Formula, Space group, System, Functional, Result, measured
T2-Al₂C₂Mg, -, -, HSE06@PBE, computed smallest direct gap 3.850 eV, -
stannite Cu2CdGeSe4, I-42m, "(100) surface, 11.5 Å film", r²SCAN, computed band gap 0.96 eV, "bulk Cu2CdGeSe4 (α, stannite type, I-42m): band gap = 1.2 eV"
(100)-oriented tetragonal Cd₃SeTe₂ surface, #119, 6.8 Å thick layer, AM05, electron affinity 3.58 eV, -
(112̄0)-oriented trigonal Ca₂S₃SeZn₂ surface, #156, 8.3 Å thick layer, HSE06@PBE, ionization potential 5.87 eV, -